First-principles data

Calculations on TiO₂ (rutile phase, 8-f.u. supercell, 4 Ti replaced with Sn) (one quasi-random cell, stress-free) with LDA (remark: not checked against measurements) yield an energy relative to 0.5 rutile TiO2 + 0.5 rutile SnO2 of 91.5 meV per formula unit.